DFT results

Compound & Space group & System & Theory & Remark & Result \\
\hline
Ge3Si2C & P3m1 & +3% axial strain in the [0001] direction & PET-OMAD-S (machine-learned potential) & - & energy difference ΔE with respect to the unstrained lattice 9.584 meV atom⁻¹; axial stress under uniaxial loading (tensile positive) 5.448 GPa \\
ZrGeO4 & P4/nbm & (001) biaxial strain, ε = +1% & r2SCAN+D3(BJ) & - & energy difference ΔE with respect to the unstrained lattice 2.875 meV atom⁻¹; average in-plane normal stress (+ tensile, − compressive) 4.421 GPa \\
WS2 & - & free-standing 2D crystal, -0.5% equibiaxial in-plane strain & GGA-PBEsol & - & energy difference ΔE with respect to the unstrained lattice 0.971 meV atom⁻¹; mean normal membrane stress (tension positive) -0.952 N/m \\
Ga4SnSb2Te & Fmm2 & (001) biaxial strain, ε = +1.6% & r2SCAN+D3(BJ) & - & energy difference ΔE with respect to the unstrained lattice 3.523 meV atom⁻¹; average in-plane normal stress (+ tensile, − compressive) 1.160 GPa \\
SnBi4S7 & Cm & -3% uniaxial strain along [100] & SevenNet-0 (machine-learned potential) & - & energy difference ΔE with respect to the unstrained lattice 1.838 meV atom⁻¹; axial stress under uniaxial loading (tensile positive) -0.714 GPa \\
IrMn3Ag2 & Pm & (001) biaxial strain, ε = -2% & HSE & doubtful & energy difference ΔE with respect to the unstrained lattice 5.312 meV atom⁻¹; average in-plane normal stress (+ tensile, − compressive) -2.441 GPa \\
PdF3 & R-3c & (10-10) biaxial strain, ε = +3.6% & r²SCAN & doubtful & energy difference ΔE with respect to the unstrained lattice 6.998 meV atom⁻¹ \\
ScTaO4 & Cmmm & -1% axial strain in the [010] direction & GGA-PBEsol & - & energy difference ΔE with respect to the unstrained lattice 1.232 meV atom⁻¹; axial stress under uniaxial loading (tensile positive) -3.000 GPa \\
SnGe3Si6 & Imm2 & sheared by +0.75% between the [001] and [010] axes & optPBE-vdW & - & energy difference ΔE with respect to the unstrained lattice 0.240 meV atom⁻¹; shearing stress 0.446 GPa \\
Cu2ZnGeSTe3 & Cm & (001) biaxial strain, ε = +2.4% & MACE-MPA-0 (machine-learned potential) & - & energy difference ΔE with respect to the unstrained lattice 4.919 meV atom⁻¹; average in-plane normal stress (+ tensile, − compressive) 1.230 GPa \\
NdNiAl2 & Cmcm & +1% axial strain in the [001] direction & PET-OMat-S (machine-learned potential) & - & energy difference ΔE with respect to the unstrained lattice 0.510 meV atom⁻¹; axial stress under uniaxial loading (tensile positive) 0.870 GPa \\
α-Ti3C2Si & - & (10-10) biaxial strain, ε = +3% & PET-MAD-S 1.6 (machine-learned potential) & - & energy difference ΔE with respect to the unstrained lattice 23.70 meV atom⁻¹; average in-plane normal stress (+ tensile, − compressive) 10.23 GPa \\
Y2GaAl4Si & Amm2 & biaxially strained by +1.5% in the (001) plane, cell otherwise fixed & GGA-PBEsol & doubtful & energy difference ΔE with respect to the unstrained lattice 4.310 meV atom⁻¹ \\
Ge2MnTe4 & R-3m & biaxially strained by +1.5% in the (0001) plane, cell otherwise fixed & rev-vdW-DF2 & doubtful & energy difference ΔE with respect to the unstrained lattice 3.076 meV atom⁻¹ \\
La3CuZrS7 & P63 & +2.4% biaxial strain in the (10-10) plane & PET-MAD-S 1.6 (machine-learned potential) & doubtful & energy difference ΔE with respect to the unstrained lattice 6.120 meV atom⁻¹; average in-plane normal stress (+ tensile, − compressive) 1.574 GPa \\
Ir8Ni & I4/mmm & +1.5% uniaxial strain along [100] & GFN1-xTB (tight binding) & - & energy difference ΔE with respect to the unstrained lattice 2.368 meV atom⁻¹; axial stress under uniaxial loading (tensile positive) 2.973 GPa \\
chalcopyrite AgAlS2 & - & (100) biaxial strain, ε = -1% & BEEF-vdW & - & energy difference ΔE with respect to the unstrained lattice 0.926 meV atom⁻¹; average in-plane normal stress (+ tensile, − compressive) -0.642 GPa \\
ZrAl3-type Pd3In & I4/mmm & +1% uniaxial strain along [001] & r²SCAN & - & energy difference ΔE with respect to the unstrained lattice 0.333 meV atom⁻¹; axial stress under uniaxial loading (tensile positive) 0.706 GPa \\
Ti3MoRu3Co & P4mm & +1% biaxial strain in the (100) plane & CHGNet 0.3.0 (machine-learned potential) & - & energy difference ΔE with respect to the unstrained lattice 0.886 meV atom⁻¹; average in-plane normal stress (+ tensile, − compressive) 1.133 GPa \\
Fe3Co3Ni & I4mm & (110) biaxial strain, ε = -2.4% & EAM (force field) & - & energy difference ΔE with respect to the unstrained lattice 5.040 meV atom⁻¹; average in-plane normal stress (+ tensile, − compressive) -3.364 GPa \\
anatase (TiO2) & - & (001) biaxial strain, ε = -2% & WC & - & energy difference ΔE with respect to the unstrained lattice 8.076 meV atom⁻¹; average in-plane normal stress (+ tensile, − compressive) -5.423 GPa \\
alpha-As2Te3 & C2/m & [001] axis strained by +3%, remaining dimensions unchanged & PET-MAD-S 1.6+D3(BJ) (machine-learned potential) & - & energy difference ΔE with respect to the unstrained lattice 2.476 meV atom⁻¹; axial stress under uniaxial loading (tensile positive) 0.856 GPa \\
LaLuV2O8 & I-4m2 & (100) biaxial strain, ε = -2.4% & GGA-PBEsol & - & energy difference ΔE with respect to the unstrained lattice 17.32 meV atom⁻¹; average in-plane normal stress (+ tensile, − compressive) -8.473 GPa \\
BaCuSb & P63/mmc & (10-10) biaxial strain, ε = +0.5% & CHGNet 0.3.0+D3(BJ) (machine-learned potential) & - & energy difference ΔE with respect to the unstrained lattice 0.163 meV atom⁻¹; average in-plane normal stress (+ tensile, − compressive) 0.187 GPa \\